DFT results

Au4N3Br2Cl [C2], +3% strain applied along the [100] axis
functional: r²SCAN
total energy per atom referenced to zero strain: 2.775 meV per atom
stress along the uniaxial loading direction (positive for tension): 1.484 GPa

ordered W0.5Mo0.5Se2 [Pmma], (100)-plane biaxial strain: -2%
functional: MACE-MPA-0+D3(BJ) (machine-learned potential)
total energy per atom referenced to zero strain: 11.51 meV per atom
mean in-plane stress σ∥ (positive = tensile): -4.484 GPa

ZrTiI8 [C2], -1.5% biaxial strain in the (100) plane, other dimensions held
functional: r2SCAN+D3(BJ)
total energy per atom referenced to zero strain: 2.387 meV per atom
mean in-plane stress σ∥ (positive = tensile): -0.622 GPa

lithium orthogermanate (Li4GeO4) [P-1], (001)-plane biaxial strain: +2%
functional: PBEsol
total energy per atom referenced to zero strain: 3.049 meV per atom
mean in-plane stress σ∥ (positive = tensile): 2.806 GPa